{"compound": "orthorhombic Hg₂S₃Zn", "space_group": "Cmc2₁, no. 36", "system": "(100) surface, 12.1 Å thick layer", "method": "HSE06", "surface energy [J/m²]": 0.19}
{"compound": "rhombohedral CN₃Nb₃Ti", "space_group": "R3m, no. 160", "system": "(112̄0) surface, 7.7 Å thick layer", "method": "r2SCAN+SOC", "remark": "doubtful: it includes the strain energy of another functional's geometry", "surface energy [J/m²]": 2.64}
{"compound": "monoclinic Se₄Ti₃", "space_group": "C2/m, no. 12", "system": "(110) surface, 6.7 Å thick layer", "method": "optB88-vdW", "remark": "doubtful: it includes the strain energy of another functional's geometry", "surface energy [J/m²]": 0.91}
{"compound": "ZrCuSi2", "space_group": "P4/nmm", "system": "(100) surface, 7.4 Å film", "method": "PET-OMAD-S (machine-learned potential)", "surface energy [J/m²]": 2.00}